{"compound": "non-crystalline In–Ga–Zn oxide with [In]:[Ga]:[Zn] = 1:3:2", "system": "O atom (bonded to 1 Ga and 2 Zn; 3.04 Å from the defect) at an O vacancy holding one H (charge -1; as H on metal; the missing O was bonded to 2 Ga and 1 Zn; nearest metals Zn at 1.2 Å, Ga at 1.8 Å, Ga at 2.2 Å, Zn at 3.1 Å and Zn at 3.6 Å)", "method": "r²SCAN", "remark": "such values missed their lab check; a learned potential made the glass; metals trap two of the electrons, and in HSE06 such forms are almost never as stable as charge +1; includes a lasting rearrangement of the glass", "oxygen-17 quadrupolar coupling C_Q [MHz]": 4.19, "electric-field-gradient (EFG) asymmetry η": 0.65}
{"compound": "low-cristobalite SiO2(101) (single-silanol coverage: 4.9 nm⁻²)", "system": "band of the bend of OH bonded to Si (mixed with the Si-O stretch of OH bonded to Si; the higher in wavenumber of 2 such; one mode per cell) at the reacting site after the step O-H* + SiH2I2 → O-SiH2I* + HI, cell area 1.6 nm²", "method": "r²SCAN+rVV10", "remark": "such values missed their lab check in r2SCAN+rVV10; the product may have lower forms", "harmonic frequency [cm^-1]": 907}